Task: estimate the DFT (r2SCAN) result for a V_Al^{0} center (site 1 of 3) in Ga3Al3PSb5 in P3m1 (36-atom supercell) (remark: doubtful: the moment doesn't fit the electron count, so bands are partly filled on this k-mesh).
Answer: total spin moment m_s of the cell 1.252 μ_B and largest local magnetic moment (spin contribution) 0.113 μ_B

Task: estimate the DFT-PBE result for the (10-10) facet of MnNbAs2 in P-3m1 (9.3 Å thin film).
Answer: surface energy per unit area 1.05 J/m^2

Task: estimate the DFT-PBE result for Pd4Si3Ge in R3.
Answer: crystal density 8.077 g/cm3, average distance from each atom to its closest neighbor 2.571 angstrom, unit-cell parameter a 6.877 angstrom, lattice parameter c 8.774 angstrom, Si–neighbour distance averaged over the 13 closest atoms 2.823 angstrom and Ge–neighbour distance averaged over the 13 closest atoms 2.851 angstrom

Q: What does DFT (r2SCAN) give for Al substituting for Hg in LiAc4HgGe2 in R-3m (1 in 4) (remark: doubtful: the cells may differ in a second way, such as a distortion that only some of them made, so their differences needn't come from the stated change)?
A: The unit-cell parameter a is 5.637 angstrom, the lattice parameter c is 27.40 angstrom, the avg. dopant–NN distance (8 neighbors) is 3.265 angstrom and the volumetric strain based on volume per atom is 1.252 %.